GGA-PBE gives KSbO3 (R-3) (remark: doubtful) a hole eff. mass (directional harmonic avg.) of 4.180 m_0.
GLLB-SC predicts that ordered Ge1.5Si1.5N4 (P31c) has a hole eff. mass (directional harmonic avg.) of 1.617 m_0.
r²SCAN gives Y2O3 (yttria) (P2_1/m) a hole eff. mass (directional harmonic avg.) of 1.243 m_0.
r²SCAN predicts that Ba2TiSnO6 (Amm2) ([001] axis strained uniaxially by +1%) (remark: doubtful) has a hole eff. mass (directional harmonic avg.) of 1.178 m_0.
GGA-PBE gives Pb2InPO6 (Pmm2) (remark: doubtful) a hole eff. mass (directional harmonic avg.) of 0.400 m_0.
GGA-PBEsol gives Mg4S3Te (P3m1) a hole eff. mass (directional harmonic avg.) of 0.458 m_0, a Hill-averaged shear modulus GH of 15.07 GPa, a Hill Young's modulus EH of 41.10 GPa, a c11 of 74.84 GPa and a c12 of 42.46 GPa.
revTPSS predicts that ZrGeTiSiO8 (I-4m2) (at 10 gigapascals) has a hole eff. mass (directional harmonic avg.) of 7.493 m_0.
PBE+D3 predicts that K2SeBr6 (Fm-3m) (+2% uniaxial strain along [111]) (remark: doubtful) has a hole eff. mass (directional harmonic avg.) of 1.076 m_0.